Simulation summary

r²SCAN predicts that tetragonal Ti5Ir4Al (space group P4/mmm) has an electronic density of states near the Fermi level (within about 0.2 eV) of 1.030 states/eV per atom.
r²SCAN predicts that orthorhombic ZrMnIr (space group Imma) (under biaxial strain of -0.75% in the (001) plane) has an electronic density of states near the Fermi level (within about 0.2 eV) of 0.816 states/eV per atom and a maximum local spin moment of 2.988 Bohr magnetons.
r²SCAN gives Nb3Cu (space group Pm-3n) (on the lattice of Nb3Au) an electronic density of states near the Fermi level (within about 0.2 eV) of 1.429 states/eV per atom, a Voigt–Reuss–Hill shear modulus of 55.87 GPa, a Hill Young's modulus EH of 147.1 GPa, a C11 of 241.0 GPa, a C12 of 79.60 GPa and a C44 of 43.51 GPa.
r²SCAN gives trigonal Ga4NP2As (space group P3m1) (lattice fixed to that of Al4NP2As) an electronic density of states near the Fermi level (within about 0.2 eV) of 0.045 states/eV per atom.